DFT results

| Crystal | System | Method | Remark | Cl 2p3/2 core-level binding energy (CLBE, from the surface's pre-adsorption vacuum level, aligned to one measured peak) [eV] |
|---|---|---|---|---|
| monoclinic HfO2(001) after amination, with bridge-bonded NH2 at 3.8 nm⁻² and bridge-bonded OH at 3.8 nm⁻² | Cl atom (bonded to B, and to Hf of the surface; accepting an H bond from N) of intact adsorbed BCl3, adsorbed at an areal density of 0.95/nm² | r²SCAN ΔSCF on r²SCAN+rVV10 geometries | its lab check passed, but had no case like this; the surface is metastable, as it has a lower form | 203.62 |
| α-cristobalite SiO2(101) with 4.9 Q³ silanols/nm² | Cl atom (in ClHOSb; bonded to Sb) of the adsorbed product of the step O-SbCl2* + H2O → O-SbCl(OH)* + HCl (earlier: SbCl3 binds at O-H and loses Cl as HCl), adsorbed at an areal density of 0.61/nm² | HSE06 ΔSCF on r²SCAN+rVV10 geometries | its lab check passed, but had no case like this; the product may have lower forms; less sure, as electrons probably drifted into a level that the hole pulls down | 204.96 |
| β-Si3N4 (0001) surface without adsorbates | Cl atom (bonded to Si, and to Si of the surface; Cl-Si 2.22 Å, Cl-surface Si 2.25 Å; one of 2 alike) of intact adsorbed SiHCl3, adsorbed at an areal density of 0.67/nm² | PBEsol ΔSCF on r²SCAN+rVV10 geometries | its lab check passed, but had no case like this; the surface is metastable, as it has a lower form; at best metastable, as a reacted form is lower | 206.53 |
| (-111)-oriented monoclinic ZrO2 after surface hydroxylation (4.5 × 10¹⁴ OH/cm² in bridging sites) | Cl atom (bonded to Si) of intact adsorbed SiH2Cl2, adsorbed at an areal density of 0.75/nm² | PBEsol ΔSCF on r²SCAN+rVV10 geometries | its lab check passed, but had no case like this; at best metastable, as a reacted form is lower; a bond of the surface opens | 202.97 |
| hydroxyl-terminated wurtzite ZnO(0001) with bridging OH at a surface density of 5.6 nm⁻² | Cl atom (bonded to O and Zn of the surface; accepting an H bond from O) of reacted Cl2 (split into Cl (on Zn) and Cl (on O and Zn)), adsorbed at an areal density of 0.92/nm² | HSE06 ΔSCF on r²SCAN+rVV10 geometries | its lab check passed, but had no case like this; the slab has an unscreened polarization field; the slab's own field lowers the top's lines by roughly 0.2 eV against the substrate's; other products may be lower; less sure, as electrons probably drifted into a level that the hole pulls down | 204.06 |